Simulation summary

N12 gives Co2PdSn4 (P-1, No. 2) a density of states within about 0.4 eV of the Fermi level of 0.724 states/eV per atom. HSE06 predicts that a (10-11) slab of Cl6HfRb2 (t_film ≈ 12 Å, surface ∥ parent {111}_cubic, outermost Rb → Tl) has an ionization potential of 8.22 eV. PBEsol predicts that a neutral iron vacancy in B2Fe2Hf (I4/mmm, No. 139) (40-atom cell, chemical potentials of the pure elements) has a formation energy of 2.41 eV. PBEsol predicts that Nb substituting for Hf (site 1 of 2) in CaHf4S8 (R-3m) (1 in 8) has a lattice constant a of 7.073 Å, a lattice constant c of 19.83 Å, a mean distance from the doped site to its 6 nearest neighbours of 2.494 Å and a change in volume per atom of -1.296 %. PET-MAD-S 1.6 (machine-learned potential) predicts that Al2CaPt (R3m, No. 160) has a lowest optical phonon at the zone centre (negative if imaginary) of 127.1 cm⁻¹. r2SCAN gives Ge2Ni2PtRh (P4mm, No. 99) a density of states within about 0.4 eV of the Fermi level of 0.480 states/eV per atom. r2SCAN+SOC predicts that the (001) surface of Cu3Pd4Sn2 (C2/m, No. 12) (t_film = 15.9 Å) has a density of states within about 0.2 eV of the Fermi level of 0.384 states/eV per atom. rev-vdW-DF2 predicts that Mo3Se2Te6Ti (P3m1, No. 156) has a density of states within about 0.4 eV of the Fermi level of 0.338 states/eV per atom. HSE06 predicts that the (001) surface of PbSr2 (Pnma, No. 62) (t_film = 15.1 Å) has an electron affinity of 2.49 eV. r2SCAN gives the (001) surface of MoNi2 (I4/mmm, No. 139) (t_film = 10.7 Å) a density of states within about 0.2 eV of the Fermi level of 0.994 states/eV per atom. r2SCAN predicts that AgCd2InS4 (I-42m, No. 121) has a lattice constant a of 5.892 Å and a lattice constant c of 11.52 Å. r2SCAN gives a neutral phosphorus vacancy in In4N3P (P3m1, No. 156) (32-atom cell, chemical potentials of the pure elements) a formation energy of 0.45 eV. r2SCAN gives La6YSe8 (I4/mmm) a lattice constant a of 8.580 Å and a lattice constant c of 12.13 Å. rev-vdW-DF2 predicts that a magnesium substitutional in Al (I4/mmm, No. 139) (1/36 substitution) (remark: doubtful: it includes the strain energy of another functional's geometry) has a substitution energy of 0.16 eV. LDA predicts that the (100) surface of CaB2C2 (I4/mcm) (5.3 Å film) has an electron affinity of 3.27 eV. r2SCAN predicts that silver incorporated on the magnesium sublattice in CaMgO6Ti2 (R3, No. 146) (1/4 substitution) has a net spin moment of the cell of 1 μB and a largest spin moment on one atom of 0.428 μB.